First-principles data

Within r²SCAN-L, a Liᵢ⁰ center in GaB₄P₅ (space group R3m, #160) (periodic cell with 30 atoms) is found to have a DOS near EF (about ±0.4 eV) of 0.141 states/eV per atom.
Within DFT (r2SCAN), Se substituting for C (next to 3 Hf and 3 W) in Hf2WTiC4 (space group R3m) (1 in 16) is found to have a unit-cell parameter a of 3.226 Å, a unit-cell edge length c of 31.43 Å, a mean distance between the dopant and its 6 nearest neighbours of 2.520 Å and a change in average atomic volume of 4.386 %.
Within rVV10, a Cl_{S} center (site 3 of 3) in ordered TiPtS₁.₅Se₂.₅ (space group Pm, #6) (8.33% Cl doping) is found to have a DOS near EF (about ±0.4 eV) of 0.397 states/eV per atom.
Within DFT (r2SCAN), ordered Cs₀.₅Rb₀.₅NbN₂ (space group F-43m, #216) is found to have a calculated band gap Eg of 2.02 eV.
a Ba₂SrS₃(10-10) slab (space group P-3m1, #164) (3.8 Å thin film) was studied in HSEsol, where its calculated band gap Eg equals 2.22 eV.
a Pt₃Cu(11-20) slab (space group R-3m, #166) (4.1 Å thin film) was studied in PET-OMat-S (machine-learned potential), where its specific surface energy equals 1.93 J m-2.
Within r²SCAN+D3(BJ), a 2D form of Sb₆S₃Se₂Te₄ (space group Cm, #8) (2-layer) (remark: doubtful) is found to have an electron affinity (EA) of 4.35 eV.
an ordered Cd₀.₂Hg₀.₈Se₀.₂Te₀.₈(010) slab (space group Imm2, #44) (4.6 Å thin film) was studied in DFT (PBEsol), where its electron affinity (EA) equals 4.08 eV.
Within optB88-vdW, Hf substituting for V in NiV2Se6 (space group C2/m) (1 in 6) (remark: doubtful: it includes the strain energy of another functional's geometry) is found to have an energy of substitution of -1.30 eV.
Within r²SCAN+SOC, a Pd_{Ru} center in Ti₂WRu (space group P4/mmm, #123) (10% Pd doping) is found to have a DOS near EF (about ±0.4 eV) of 0.744 states/eV per atom.
Within DFT (r2SCAN), a RbK₂Bi(11-20) slab (space group P-6m2, #187) (9.3 Å thin film) is found to have a specific surface energy of 0.28 J m-2.
an YZnRhGe₂(100) slab (space group I-4m2, #119) (4.0 Å thin film) was studied in AM05 (remark: doubtful: it includes the strain energy of another functional's geometry), where its specific surface energy equals 1.45 J m-2.
A V_{O}⁰ center in bismuth niobate (BiNbO₄) (space group I4₁/a, #88) (periodic cell with 24 atoms) was studied in B3LYP, where its calculated largest Eg near the Fermi energy equals 2.505 eV and its calculated energy separation between the highest filled and lowest empty states equals 2.505 eV. When undoped BiNbO4 (phase not stated) is measured, the band gap is 2.6 eV.
K2NbSnO6 (space group Fm-3m) was studied in DFT (PBEsol), where its DOS near EF (about ±0.4 eV) equals 0.492 states/eV per atom.
a Nb₆PtGa(100) slab (space group I4/mmm, #139) (7.1 Å thin film) was studied in hybrid DFT (HSE06) (remark: doubtful: it includes the strain energy of another functional's geometry), where its specific surface energy equals 2.22 J m-2.
Within DFT (r2SCAN), Ba2PtAl2 (space group R-3m) (remark: doubtful: it includes the strain energy of another functional's geometry) is found to have an enthalpy of formation of -0.64 eV atom⁻¹.
a Fr₂KAlCl₆(110) slab (space group Fm-3m, #225) (7.5 Å thin film) was studied in GAM (remark: doubtful: it includes the strain energy of another functional's geometry), where its specific surface energy equals 0.22 J m-2.
Within HISS, Ba₂SrZn₂Ga₂ (space group R-3m, #166) is found to have a DOS near EF (about ±0.2 eV) of 0.603 states/eV per atom.
Within optB86b-vdW+U, an Au_{Zn} center in wurtzite zinc oxide (1 of 18 replaced) is found to have a total magnetization of the cell of 0.998 μ_B and a highest spin magnetic moment among all atomic sites of 0.332 μ_B.
Within hybrid DFT (HSE06), a Ga₂SSeTe(010) slab (space group Cc, #9) (6.9 Å thin film) is found to have an E_vac − E_VBM of 6.00 eV.
Sb substituting for Bi (site 2 of 2) in Ge2Bi2Te5 (space group R3m) (1 in 8) was studied in r²SCAN+rVV10, where its energy of substitution equals 0.28 eV.
Within DFT (r2SCAN), B substituting for C (next to 3 C) in GeSiC3 (space group Imm2) (1 in 30) is found to have a unit-cell parameter a of 2.832 Å, a lattice parameter b of 15.99 Å, a unit-cell edge length c of 4.412 Å, a mean distance between the dopant and its 3 nearest neighbours of 1.699 Å and a change in average atomic volume of 0.454 %.
Sc₂Cu₂Sn (space group Cmmm, #65) was studied in DFT (PBEsol), where its DOS near EF (about ±0.2 eV) equals 0.766 states/eV per atom.
An Al_{Fe} center in Mn₂FeCo (space group Pmm2, #25) (1 of 8 replaced) was studied in DFT (r2SCAN), where its unit-cell parameter a equals 2.441 Å, its lattice parameter b equals 3.902 Å, its unit-cell edge length c equals 4.290 Å, its mean distance between the dopant and its 12 nearest neighbours equals 2.489 Å and its change in average atomic volume equals 1.165 %.
As substituting for Si in Y2Pd5Si2 (space group P4/mmm) (1 in 8) was studied in hybrid DFT (HSE06), where its DOS near EF (about ±0.4 eV) equals 0.244 states/eV per atom.
Mn₂Fe₃Al₃ (space group Immm, #71) was studied in DFT (PBEsol), where its DOS near EF (about ±0.4 eV) equals 0.931 states/eV per atom.
Within mBEEF, a Li_{Ag} center in AgAl₇ (space group Fm-3m, #225) (1 of 4 replaced) is found to have a DOS near EF (about ±0.4 eV) of 0.341 states/eV per atom.
Within DFT (PBEsol), a S_{C} center in Si₅C (space group P-4m2, #115) (1 of 8 replaced) is found to have an energy of substitution of -0.79 eV.
An As_{Si} center (site 5 of 13) in ordered Sn₀.₁₈₇₅Si₀.₈₁₂₅ (space group Cm, #8) (1 of 26 replaced) was studied in DFT (r2SCAN), where its unit-cell parameter a equals 26.02 Å, its lattice parameter b equals 4.026 Å, its unit-cell edge length c equals 6.918 Å, its mean distance between the dopant and its 4 nearest neighbours equals 2.471 Å and its change in average atomic volume equals 0.248 %.
Li2AlGaSe4 (space group Pc) was studied in optB88-vdW (remark: doubtful: it includes the strain energy of another functional's geometry), where its enthalpy of formation equals -1.06 eV atom⁻¹.
Within r²SCAN+SOC, a HfIrIn(10-10) slab (space group P-62m, #189) (22.1 Å thin film) is found to have a specific surface energy of 1.95 J m-2.
Within PET-OMat-S (machine-learned potential), Sc₂PdPt₃Zn₃ (space group Cm, #8) is found to have a K0 of 133 GPa.